[r²SCAN+rVV10] one Pb atom on a free-standing 1H-WSe2 monolayer with a top-bottom Se vacancy pair at the closest possible separation, adsorption configuration, supercell of 79 atoms excluding the adatom: highest filled level relative to the vacuum (on the atom's side) = -4.73 eV, lowest empty level relative to the vacuum (on the atom's side) = -4.09 eV
[r²SCAN+rVV10] one Ir atom on free-standing pristine monolayer 1H-MoTe2, where it lands, in a periodic sheet of 63 atoms: highest filled level relative to the vacuum (on the atom's side) = -4.81 eV, lowest empty level relative to the vacuum (on the atom's side) = -4.50 eV
[HSE06+rVV10 on r²SCAN+rVV10 geometries] isolated hafnium atom on a free-standing hexagonal BN monolayer with a single boron vacancy, adsorption configuration, supercell of 71 atoms excluding the adatom: highest filled level relative to the vacuum (on the atom's side) = -3.77 eV, lowest empty level relative to the vacuum (on the atom's side) = -1.74 eV
[HSE06+rVV10 on r²SCAN+rVV10 geometries] lone zinc atom on a free-standing one-layer GaSe membrane with one missing Se atom in the top face, at the site where it settles coming from above, 63 atoms per repeat unit of the sheet: highest filled level relative to the vacuum (on the atom's side) = -5.78 eV, lowest empty level relative to the vacuum (on the atom's side) = -3.83 eV
[HSE06+rVV10 on r²SCAN+rVV10 geometries] one Na atom on free-standing monolayer 1H-MoSe2 with two neighbouring empty Se columns, where it lands, in a periodic sheet of 77 atoms: highest filled level relative to the vacuum (on the atom's side) = -5.27 eV, lowest empty level relative to the vacuum (on the atom's side) = -4.80 eV
[r²SCAN+rVV10] one Cr atom on free-standing monolayer GaSe with one Se vacancy in the upper face, where it lands from above, in a periodic sheet of 63 atoms: highest filled level relative to the vacuum (on the atom's side) = -5.10 eV, lowest empty level relative to the vacuum (on the atom's side) = -4.03 eV
[r²SCAN+rVV10] lone bismuth adatom on suspended monolayer 1H-MoS2 with one oxygen dopant replacing an S atom of the upper face, at the site where it settles coming from above, 81 atoms per repeat unit of the sheet: highest filled level relative to the vacuum (on the atom's side) = -5.20 eV, lowest empty level relative to the vacuum (on the atom's side) = -4.39 eV
[HSE06+rVV10 on r²SCAN+rVV10 geometries] In single atom on pristine 1H-phase MoSe2 monolayer, free-standing, adsorption configuration, supercell of 81 atoms excluding the adatom (remark: the spin state depends on the k-mesh): highest filled level relative to the vacuum (on the atom's side) = -3.96 eV, lowest empty level relative to the vacuum (on the atom's side) = -3.54 eV
[r²SCAN+rVV10] Pd adatom on monolayer 1H-MoS2 (free-standing, one S vacancy in the upper face) under 4% biaxial tension, at the site where it settles coming from above, 80 atoms per repeat unit of the sheet: highest filled level relative to the vacuum (on the atom's side) = -5.74 eV, lowest empty level relative to the vacuum (on the atom's side) = -4.93 eV
[r²SCAN+rVV10] single Y atom on suspended 1H-MoS2 monolayer with a 21.8° 5-7 tilt grain boundary having Mo-Mo bonds, adsorption configuration, supercell of 120 atoms excluding the adatom (remark: the cell has a second, opposite boundary): highest filled level relative to the vacuum (on the atom's side) = -5.05 eV, lowest empty level relative to the vacuum (on the atom's side) = -4.79 eV
[HSE06+rVV10 on r²SCAN+rVV10 geometries] Ru adatom on free-standing 1H-MoS2 monolayer with a MoS_3 vacancy cut from the upper face, one Mo removed with three of its S neighbours, at the site where it settles coming from above, 77 atoms per repeat unit of the sheet: highest filled level relative to the vacuum (on the atom's side) = -6.11 eV, lowest empty level relative to the vacuum (on the atom's side) = -5.15 eV
[r²SCAN+rVV10] single Pb atom on freestanding pristine monolayer 1T-ZrS2, adsorption configuration, supercell of 48 atoms excluding the adatom (remark: the spin state depends on the k-mesh): highest filled level relative to the vacuum (on the atom's side) = -4.64 eV, lowest empty level relative to the vacuum (on the atom's side) = -4.54 eV